Calculated properties

Crystal & Symmetry & Functional & Result \\
\hline
orthorhombic Mg3PdZn2 & #65 & DFT (r2SCAN) & hyperbolic bandwidth 0.00 eV; ⟨ε_2^inter⟩ (800–2500 nm) 49 \\
monoclinic Ba3Y2Cu2PtO10 & #12 & r2SCAN shifted to the HSE06 gap & long-wavelength index of refraction 2.05; ε_inf 4.21; real refractive index (589 nm) 2.10; zero-frequency electronic birefringence Δn(0) 0.115; refractive-index anisotropy at 589 nm 0.140; Abbe no. 28 \\
cubic TaMnIrAl & #216 & r2SCAN shifted to the HSE06 gap & direct optical absorption coefficient α at λ = 589 nm 7.8 per μm; ideal solar cell efficiency for a 0.5 μm thick absorber with direct absorption only 12.1 % \\
hexagonal CsMnH3 & #194 & DFT (r2SCAN) & energy above the ground-state hull 11 meV atom⁻¹; atomization energy per atom 2.37 eV per atom; density 3.49 g/cm³ \\
monoclinic LaAs2 & #9 & DFT (r2SCAN) & VB1–VB2 splitting 0.10 eV \\
tetragonal K3Ge2I7 & #139 & r2SCAN+rVV10 & V_zz at the Ge nucleus -0.38 ×10²¹ V/m²; quadrupole asymmetry parameter for germanium 0.00; Ge NQCC (absolute value) 1.80 MHz; highest NQR transition frequency for Ge 0.299 MHz \\
Ti2Ta6V & C2/m & DFT (r2SCAN) & intraband plasma frequency 3.40 eV; r.m.s. Fermi speed 2.37 ×10⁵ m/s; product of electrical resistivity ρ and carrier mean free path λ 11.3 ×10⁻¹⁶ Ω m²; ω_p,min 3.11 eV; plasma frequency along the direction where it is highest 3.78 eV; resistivity–mean free path product along the best axis 9.84 ×10⁻¹⁶ Ω m² \\
hexagonal ScPdAs & #186 & DFT (r2SCAN) & V_zz at the Sc nucleus 0.82 ×10²¹ V/m²; quadrupole asymmetry parameter for scandium 0.00; Sc NQCC (absolute value) 4.37 MHz; highest NQR transition frequency for Sc 0.937 MHz; V_zz at the As nucleus 5.58 ×10²¹ V/m²; quadrupole asymmetry parameter for arsenic 0.00 \\
orthorhombic BaPd2Sn5 & #71 & DFT (r2SCAN) & partial DOS of Ba 5d states at E_F per eV and Ba atom 0.30; partial DOS of Pd 4d states at E_F per eV and Pd atom 0.24; partial DOS of Sn 5s states at E_F per eV and Sn atom 0.11; partial DOS of Sn 5p states at E_F per eV and Sn atom 0.37 \\
tetragonal Ca2Pd3AgAs4 & #115 & DFT (r2SCAN) & interband contribution to ε_2 at 3 eV 7.6; interband contribution to ε_2 at 5 eV 6.3 \\
Ti2Te3 & C2/m & DFT (r2SCAN) & Bader volume averaged over Ti sites 11.8 Å³; Bader volume averaged over Te sites 34.9 Å³ \\
tetragonal BaHgBr4 & #88 & r2SCAN+rVV10 shifted to the HSE06 gap & long-wavelength index of refraction 1.95; ε_inf 3.81; real refractive index (589 nm) 2.03; zero-frequency electronic birefringence Δn(0) 0.040; refractive-index anisotropy at 589 nm 0.049; Abbe no. 16 \\